Calculations on ordered ZrS1.5Se0.5 [Fmm2] (at 12 GPa) with HSE06+D3(BJ) yield an electronic density of states near the Fermi level (within about 0.2 eV) of 0.209 states/eV per atom. With GGA-PBEsol, we obtain for MnFe2PtPd2 [C2/m] an electronic density of states near the Fermi level (within about 0.2 eV) of 0.702 states/eV per atom, a spin polarization near EF of -38.49 % and a maximum spin magnetic moment on a single atom of 3.495 μ_B. Calculations on Ce2CuRuSi2 [P-4m2] (-1.5% biaxial strain in the (001) plane) with r²SCAN yield an electronic density of states near the Fermi level (within about 0.2 eV) of 1.290 states/eV per atom, a spin polarization near EF of 48.78 % and a maximum spin magnetic moment on a single atom of 0.940 μ_B. With r²SCAN+SOC, we obtain for ordered ZnGa1.5Al0.5In [Immm] an electronic density of states near the Fermi level (within about 0.2 eV) of 0.316 states/eV per atom. Calculations on Fe4Ga5Ni [P4/mmm] with GGA-PBEsol yield an electronic density of states near the Fermi level (within about 0.2 eV) of 0.933 states/eV per atom, a spin polarization near EF of -62.64 % and a maximum spin magnetic moment on a single atom of 0.853 μ_B. With MS0, we obtain for Co5FeLi2 [I4/mmm] an electronic density of states near the Fermi level (within about 0.2 eV) of 0.730 states/eV per atom, a spin polarization near EF of -61.26 % and a maximum spin magnetic moment on a single atom of 2.626 μ_B. Calculations on B2Co2Fe [P4/mbm] with DFT-LDA yield an electronic density of states near the Fermi level (within about 0.2 eV) of 0.893 states/eV per atom, a spin polarization near EF of -14.53 %, a maximum spin magnetic moment on a single atom of 1.401 μ_B, a magnetocrystalline anisotropy K per atom (K > 0 for an easy axis) of -0.004 meV per atom, a magnetocrystalline anisotropy energy per unit volume (positive values favor an easy axis) of -0.072 MJ/m³ and an element-resolved orbital moment for the most magnetic element of 0.046 μ_B. Calculations on AgNb3 [P4/nmm] with HSE12 yield an electronic density of states near the Fermi level (within about 0.2 eV) of 0.613 states/eV per atom. With DFT-LDA, we obtain for Ca2CoRh3 [R-3m] an electronic density of states near the Fermi level (within about 0.2 eV) of 1.123 states/eV per atom, a spin polarization near EF of -38.24 % and a maximum spin magnetic moment on a single atom of 1.245 μ_B. Calculations on HfSe6SnZr [P3m1] (at 1 GPa) with optB88-vdW yield an electronic density of states near the Fermi level (within about 0.2 eV) of 0.404 states/eV per atom. With DFT-LDA, we obtain for Ir2Ti [Cmcm] an electronic density of states near the Fermi level (within about 0.2 eV) of 1.004 states/eV per atom. With r²SCAN, we obtain for RbCo3O6 [C2/m] (-2% biaxial strain in the (010) plane) an electronic density of states near the Fermi level (within about 0.2 eV) of 0.428 states/eV per atom, a spin polarization near EF of -99.86 % and a maximum spin magnetic moment on a single atom of 0.566 μ_B.